According to LAK, a W(110)/a-HfO2/W(110) stack (remark: one small model of the interface) has an areal density of electrons transferred to the electrode (Bader) of -1.74 per nm².

At the harmonic transition-state theory on rev-vdW-DF2 level, CH2NH* → CHNH* + H* on Al/Co-terminated CoAl(110) (remark: this method missed its lab check on barriers) shows a log10 of the forward rate constant in s⁻¹ at 200 °C of 13.0, a log10 of the forward rate constant in s⁻¹ at 300 °C of 13.1, a log10 of the forward rate constant in s⁻¹ at 400 °C of 13.1, a 300 °C reverse rate constant per site at unit coverages, log10(k/s⁻¹) of 7.4 and a reactive sticking coefficient at 300 °C (log10) of 0.0.